First-principles data

When a Na_C center in 4H-silicon carbide in P63mc, no. 186 (4H, Na_C(h) in an off-center, vacancy–interstitial-complex-like geometry, charge +2, 1 unpaired electron) is calculated with HSE06 hybrid DFT (remark: from a small supercell, whose images affect the defect strongly), the interatomic distance between Na and the closest of the silicon atoms neighboring it or its unrelaxed position is 2.28 angstrom, the distance r(Na–C) to the 2 nearest C atoms adjacent to Na or to its site before relaxation is 2.39 angstrom, the Na–Si distance for the 2nd to 3rd nearest Si atoms among the neighbors of Na and of its initial site is 2.39 angstrom, the d(Na–C) for the 3rd–4th closest C atoms among the neighbours of Na and of its original site is 2.42 angstrom and the distance r(Na–Si) to the 4th nearest Si (counting atoms neighbouring Na or its site before relaxation) is 3.01 angstrom.